Calculated properties

Within r²SCAN molecular dynamics, the recoil ejection of S from the surface of reconstructed m-HfO2(001) (initially bare) with 11.4 O→S substitutions per nm² (single trajectory, S bonded to 6 Hf atoms of the slab and 1.84 Å lower than the highest atom, given 10.09 eV of kinetic energy along the outward normal, 1.06 nm² supercell, T = 0 K) is found to have a potential energy change ΔV at 6.99 fs along the trajectory of 0.60 eV, a potential energy change ΔV at 14.35 fs along the trajectory of 1.81 eV, a potential energy change ΔV at 21.02 fs along the trajectory of 3.09 eV, a potential energy change ΔV at 30.2 fs along the trajectory of 4.63 eV, a potential energy change ΔV at 41.37 fs along the trajectory of 5.99 eV and a potential energy change ΔV at 52.92 fs along the trajectory of 7.09 eV. Within r²SCAN molecular dynamics, the recoil ejection of O from the surface of aluminum (100) (clean starting surface, added oxygen coverage 3.1 nm⁻²) (10.07 eV O recoil perpendicular to and away from the surface, outermost site, 3 O–Al surface bonds, cell area 1.27 nm², 0 K, one run) is found to have a potential energy change ΔV at 57.08 fs along the trajectory of 8.05 eV, a potential energy change ΔV at 71.85 fs along the trajectory of 8.28 eV and a potential energy change ΔV at 88.15 fs along the trajectory of 8.52 eV. Within r²SCAN molecular dynamics, one impact of a neutral 50 eV Ar atom on amorphous SiO2 with 1.4 free OH per nm² (incident at 30° from the normal, on a line that passes 1.65 Å from O 0.6 Å below the top and 1.90 Å from Si 1.2 Å below the top, slab at 0 K, depths below the host's highest atom, negative above it) (remark: one trajectory, not a mean; a learned potential made the glass) is found to have a potential energy change ΔV at 348.5 fs along the trajectory of 15.02 eV and a potential energy change ΔV at 389 fs along the trajectory of 15.03 eV.